Simulation summary

- tetragonal AuAg (I4_1/amd, No. 141), input cell in Fddd, No. 70: PET-OMat-S (machine-learned potential) shear modulus (VRH average) 23.52 GPa, Young's modulus (Voigt–Reuss–Hill average) 65.93 GPa, stiffness matrix element C11 130.3 GPa, stiffness matrix element C12 100.0 GPa, stiffness matrix element C13 103.0 GPa, stiffness matrix element C33 130.1 GPa